Simulation summary

Compound; Symmetry; Case; Functional; Result
Mg8S4Se3Te; P3m1; -; PBEsol+D3; calculated minimum direct band gap 1.171 eV
SnPbBr4; P2/m; -; HSE06@PBE; calculated minimum direct band gap 2.885 eV
barium indium niobate; P4/mmm; -; SevenNet-l3i5 (machine-learned potential); V/N 15.0 A^3/atom
BiSbSe3; -; 2D sheet; GGA-PBEsol; "average nearest-neighbor distance 2.804 Å; geometric thickness (center to center of the outermost atoms) 6.935 Å; unit-cell parameter a 4.047 Å; lattice parameter b 7.031 Å; first-shell ⟨d⟩ at the Se site 2.914 Å"
Zr3Sn; Fm-3m; +4.5% [111] uniaxial strain, lateral dimensions fixed; PBE+SOC; "electronic DOS in a window of about ±0.2 eV centered on the Fermi energy 1.526 states/eV per atom; ⟨v_F⟩ 2.036 10⁵ m/s"
Cd5S4Se; Cm; -; GGA-PBEsol; conduction-band effective mass 0.10 m_0
SnZrS2; R-3m; pressure: 2 GPa; MACE-MPA-0 (machine-learned potential); V/N 21.5 A^3/atom
Al2PAs; R3m; +0.5% biaxial strain in the (0001) plane; PET-MAD-S 1.6 (machine-learned potential); V/N 21.9 A^3/atom